Simulation summary

Within HSE06-D3(BJ)//r²SCAN+rVV10, the reaction As2(g) → As2* (adsorption of a growth species) on clean Ge(001)-(2×1) surface (lateral cell area of 2.56 nm²) (remark: not checked against measurements) is found to have an adsorption energy E_ads (negative if bound) of -3.11 eV.
SiHCl2 adsorbed on Si-terminated tetragonal MoSi2(112) precovered with 4.0 N(CH3)2 per nm² (lateral cell area: 1.24 nm²) was studied in rev-vdW-DF2 (remark: this method missed its lab check on clean surfaces; an adsorbed state may be short-lived), where its change in adsorbate binding energy from the clean surface (positive = weakened, negative = strengthened) equals 0.79 eV.
dissociation of adsorbed AlH(CH3)2F into Al(CH3)2F* and H* on Al-terminated Al3Ta(110) was studied in r²SCAN+rVV10//rev-vdW-DF2 (remark: the same calculation in rev-vdW-DF2 missed its lab check; an earlier saddle may be higher; no saddle was found on the path; the top lies below the separated reactants or products), where its activation energy along the proposed path, from the adsorbed reactant equals 0.03 eV.
The H_i defect in ordered Hf0.5Zr0.5O2 (space group Pc, no. 7) (polar orthorhombic phase, Hf and Zr in alternate (001) planes, charge -1, atom: Hf with 1 H at 2.02 Å and 7 O at 2.07 to 2.40 Å, 2.0 Å from the defect) was studied in HSE06 ΔSCF on r²SCAN geometries (remark: such values missed their lab check, which had only other elements; the frozen core may make Hf's shifts 10 to 20% too large), where its Hf 4f core-level shift relative to the perfect crystal equals -0.28 eV.
Within ωB97M-V//ωB97X-D3(BJ), the gas-phase dissociative ionization e⁻ + GaMe2(CH2Ph) → GaMe(CH2Ph)⁺ + CH3 + 2 e⁻ (remark: not checked against measurements) is found to have a thermochemical threshold Eth(0 K) of 8.97 eV.
Complex of one Si atom on an Y site and one Y vacancy in YSi (space group Cmcm, no. 63) was studied in PBEsol + transition-state theory with r²SCAN vibrations (remark: the same calculation in r2SCAN missed its lab check on diffusion in compounds; a lower path may exist), where its log10 Dd ∥ a (defect diffusivity in cm²/s, T = 300 °C) equals -16.6.
Within HSE06 ΔSCF on r²SCAN geometries, the nearest metal to an H on metal at interstitial H (charge -1) in amorphous 5:1:3 indium-gallium-zinc oxide (remark: not checked against measurements; a learned potential made the glass; some sites include a lasting rearrangement of the glass; most sites probably have a lower form) is found to have a 1σ spread of the In 3d core-level binding-energy shift over 9 sites where that atom is In of 0.19 eV and a 1σ spread of the Zn 2p core-level binding-energy shift over 7 sites where that atom is Zn of 0.16 eV.
perovskite NdLuO3 was studied in DFT (LDA), where its static relative permittivity (at 0 K) equals 23.6.
polar orthorhombic Hf0.5Zr0.5O2 (space group 29) with cation-site Sc at 6.25% and compensating O vacancies on 1.56% of the O sublattice ((001) thin film under +1% biaxial strain, one quasirandom Hf15Zr15Sc2O63 supercell) was studied in DFT-PBEsol (remark: not checked against measurements), where its tr(ε^S)/3 (static, relative) equals 25.0, its ε⊥ (static, normal to the film plane, fixed strain) equals 25.9, its direction-averaged optical permittivity equals 5.27, its static dielectric tensor component ε11 at fixed strain, with 1 along the long axis a equals 21.8, its static relative permittivity εr along the b axis at constant strain equals 27.4 and its polar-axis (c) static dielectric constant, strain-clamped equals 25.9.
A Ga atom (bonded to 4 O; 2.69 Å from the defect) at interstitial H (charge -1; as H on metal; nearest metals Zn at 1.8 Å, In at 1.9 Å, Ga at 2.7 Å, In at 3.2 Å and Ga at 3.2 Å) in amorphous 1:3:2 indium-gallium-zinc oxide was studied in HSE06 on r²SCAN geometries (remark: such values missed their lab check; a learned potential made the glass; usually not the lowest form at this charge; the sign means little, as η is near 1), where its ⁷¹Ga quadrupole coupling constant (C_Q) equals -14.3 MHz.
an antiparallel bilayer of GaSe-type AlTe on InSe in AbbA CbbC stacking (stacking written from the bottom layer up, anion sites capitalized, lattice mismatch fully accommodated by strain) was studied in rev-vdW-DF2 (remark: not checked against measurements), where its change in electrostatic potential from the bottom vacuum to the top vacuum equals 184.8 mV, its interlayer shear frequency ωS in the rigid-layer model equals 14.4 cm^-1 and its rigid-layer LBM frequency equals 23.1 cm^-1.
An In atom (bonded to 6 O; 3.70 Å from the defect) at an O vacancy (charge +2; the missing O was bonded to 3 In; nearest metals In at 2.2 Å, In at 2.3 Å, In at 2.3 Å, In at 3.6 Å and In at 3.6 Å) in amorphous indium-gallium oxide (3:1 In:Ga) was studied in HSE06 on r²SCAN geometries (remark: such values missed their lab check, which had only other elements; a learned potential made the glass), where its indium-115 quadrupolar coupling C_Q equals 190 MHz.
Within r²SCAN ΔSCF on r²SCAN+rVV10 geometries, a surface Hf atom (bonded to 5 O and N, and to N of the adsorbate; 1.2 Å below the adsorbate-free surface's top heavy atom) beside intact adsorbed aniline on aminated monoclinic HfO2(001), with 3.8 bridging NH2 and 3.8 bridging OH per nm² (coverage 0.95 per nm²) (remark: its lab check passed, but had no case like this; the surface is metastable, as it has a lower form; less sure for a transition metal in a compound) is found to have a ΔBE(Hf 4f7/2) vs. the substrate peak of -0.23 eV, an initial-state contribution to the substrate-referenced hafnium 4f7/2 binding-energy shift of -0.30 eV and a Hf 4f7/2 final-state shift vs. the substrate line of 0.07 eV.
An O atom (bonded to 3 In; 2.87 Å from the defect) at interstitial H (charge -1; as H on metal; nearest metals In at 1.7 Å, In at 2.4 Å, In at 3.1 Å, Zn at 3.3 Å and Zn at 3.6 Å) in amorphous 4:2:3 indium-gallium-zinc oxide was studied in DFT-r2SCAN (remark: not checked against measurements; a learned potential made the glass; usually not the lowest form at this charge; without the cell's charged background, about 0.2 eV higher per unit of positive charge; with the core hole its sign may differ), where its initial-state O 1s core-level binding energy shift relative to the O average in the defect-free film equals -0.35 eV and its O 1s BE shift (initial state only, same atom, defective minus pristine) equals -0.09 eV.
The Be_Si defect in beta-SiC (lowest-energy configuration for each charge state) was studied in DFT-r2SCAN (remark: the spin is unsure; not checked against measurements), where its algebraically smallest eigenvalue of Pij, the elastic dipole tensor, in the 0 charge state (positive if the crystal expands) equals -2.5 eV, its intermediate principal elastic dipole component, charge 0 (sign convention: positive = expansive) equals -1.8 eV and its maximum eigenvalue of the elastic dipole tensor Pij for q = 0 (positive = expansive) equals 2.4 eV.
Within DFT-r2SCAN, slip by 1/3[-12-10] on (10-10) in InN (space group P63mc) (between atomic planes 2.03 Å apart, under 2% tensile biaxial strain in the plane) (remark: not checked against measurements) is found to have an unstable stacking fault energy γ_usf with relaxation only normal to the slip plane of 1653 mJ/m², a position of the unstable stacking fault as a fraction of the slip vector (normal relaxation only) of 0.5 and a peak restoring shear stress from the GSFE curve, normal-only relaxation of 15.11 GPa.
the junction of face-centered cubic iridium (111) with RuAl(110) in the CsCl structure (layers bottom-up, 15:8 surface cells, max. strain 1.7%, close-packed directions parallel) was studied in PBEsol + spin-orbit coupling + Landauer transport (remark: the same calculation in r2SCAN missed its lab check on sharp joins of pure metals; an idealized interface), where its AR equals 1.08 fΩ m², its mean electron reflection probability for incidence from the lower Ir equals 67.5 %, its mean electron reflection probability, upper RuAl side equals 57.0 % and its area-normalised Landauer conductance, G/A equals 0.5782 ×10¹⁵ S/m².
H2 adsorbed on methylated amorphous SiO2 (a model of SiOCH), with 2.8 Si-CH3 and 1.4 OH per nm², carrying the product of O-H* + RuCpEt(CO)2 → O-RuEt(CO)2* + CpH (in-plane cell area 1.45 nm², pressure of the gas 10 Pa) was studied in transition-state theory on HSE06-D3(BJ)//r²SCAN+rVV10 (remark: not checked against measurements; one patch of a glass that a learned potential made; the adsorbed molecule has a nearly broken bond; the slab may have a lower form), where its log₁₀ of the equilibrium fractional surface coverage of the undissociated molecule at 250 °C, reactions excluded equals -10.1.
Within r²SCAN+rVV10, polar orthorhombic (Pca21) ZrO2 with Ge on 6.25% of the cation sites ((001) film at +2% biaxial strain, one quasi-random Zr30Ge2O64 cell, uniform polarization reversal through the tetragonal structure) is found to have an average anion displacement during polarization switching, measured against the cations of 0.407 Å and an anion effective charge Z_eff averaged over its displacement of -1.86 e.
Within HSE06 ΔSCF on r²SCAN+rVV10 geometries, a C atom (in C9H21O3Ti; bonded to 3 H and C; one of 6 alike) of the adsorbed product of the step O-H* + Ti(OiPr)4 → O-Ti(OiPr)3* + iPrOH on hydroxylated anatase TiO2(001) surface (4.7 terminal OH/nm²) (0.78 nm⁻² coverage) (remark: its lab check passed, but had no case like this; the real surface's full reconstruction is left out; the product may have lower forms) is found to have an EB(C 1s) (adsorbate-free surface E_vac = 0, calibrated to one experimental line) of 289.78 eV.
the Ni-doped Σ9 (221)[1-10] symmetric tilt grain boundary in fcc Cu (substitutional (Cu replaced), solute loading 1.3 atoms per nm²) was studied in PBEsol + Landauer transport (remark: the same calculation in r2SCAN missed its lab check on pure metals' clean boundaries; the solute hardly binds there; the solute's site lies off the boundary plane; may not be converged), where its segregation-induced change in GB specific resistance equals 0.017 fΩ m², its AR equals 0.264 fΩ m², its R̄ equals 23.1 % and its area-normalised Landauer conductance, G/A equals 0.8761 ×10¹⁵ S/m².
C at the Σ13 (31-40)[0001] symmetric tilt grain boundary in hcp Ru (substituting for Ru 0.8 Å from the boundary plane, one solute atom per 0.83 nm²) was studied in DFT-r2SCAN (remark: this method missed its lab check; the solute relaxes over 1 Å off that site), where its energy change on moving the solute from an interstitial site in bulk Ru to the segregation site equals 0.38 eV.
Within DFT-r2SCAN, Sb on Ba's site in tetragonal BaTiO3 (space group P4mm) (remark: the perfect host is probably unstable at 0 K) is found to have a net atomic charge of Sb from Bader analysis, defect charge state +3 of 2.82 e and a net atomic charge of Sb from Bader analysis, defect charge state +1 of 1.97 e.
The Pd_La defect in hexagonal La2O3 (chemical potentials referenced to the elemental phases) was studied in DFT-HSE06 (remark: a hybrid suits this metal reservoir poorly; not checked against measurements), where its formation energy (EF = Eg/2) equals 7.55 eV, its equilibrium charge state for a mid-gap Fermi level equals -1 e, its formation energy (charge +3, Fermi level at VBM) equals 5.60 eV, its formation energy (charge +2, Fermi level at VBM) equals 6.40 eV, its formation energy (charge +1, Fermi level at VBM) equals 7.64 eV and its formation energy (charge -1, Fermi level at VBM) equals 10.19 eV.